Computed values

| Formula | Symmetry | Case | Theory | Cleavage energy [J/m²] |
|---|---|---|---|---|
| Sc2BiSbTe6 | Pm | sheet, 1 layer | rVV10 | 0.47 |
| monoclinic PdTeI$_2$ | No. 11 | isolated sheet, 1 monolayer | r2SCAN+D3(BJ) | 0.31 |
| monoclinic Hf$_2$ZrSnS$_8$ | No. 6 | isolated sheet, 1 monolayer | PET-OMAD-S+D3(BJ) (machine-learned potential) | 0.60 |
| monoclinic NbW$_2$MoS$_8$ | No. 6 | isolated sheet, N = 2 layers | rVV10 | 0.52 |
| monoclinic HfSTe | No. 10 | isolated sheet, N = 2 layers | BEEF-vdW | 0.22 |
| trigonal Sn$_2$Se$_3$ | No. 164 | isolated sheet, 1 monolayer | optB88-vdW | 0.42 |
| orthorhombic In$_2$SeS | No. 31 | isolated sheet, N = 2 layers | MACE-MPA-0+D3(BJ) (machine-learned potential) | 0.31 |
| tetragonal PH$_4$I | No. 129 | isolated sheet, N = 2 layers | vdW-DF-C09 | 0.91 |